Task: estimate the HISS result for Si dangling bond with mixed Ge/O/Si backbonding near the interface of a HfO2/SiO2 stack on Si0.75Ge0.25(001) pseudomorphic to Si (0.6 Å into the Si0.75Ge0.25 from interface 1, the upper (001) face of Si0.75Ge0.25 against SiO2, total charge +1, reaction: Si-H → bare Si + H in a nearby bond) (remark: one path at one site in one model; the same calculation in HSE06 missed its lab check).
Answer: energy of the transition state relative to the neutral passivated site alone and a hole at the valence edge of Si0.75Ge0.25 2.79 eV and energy of the final state relative to the neutral passivated site alone and a hole at the valence edge of Si0.75Ge0.25 1.88 eV

Q: What does HSE06 hybrid DFT give for a Si dangling bond (backed by two Si and one Ge, a model of the Pb1 centre) near the interface of SiO2 on Si0.75Ge0.25(001) strained to Si (1.0 Å into the Si0.75Ge0.25 from interface 1, total charge +1, reaction: Si-H → bare Si + H in a nearby bond) (remark: one path at one site in one model; this method missed its lab check)?
A: The energy of the transition state relative to the neutral passivated site alone and a hole at the valence edge of Si0.75Ge0.25 is 2.51 eV and the energy of the final state relative to the neutral passivated site alone and a hole at the valence edge of Si0.75Ge0.25 is 1.93 eV.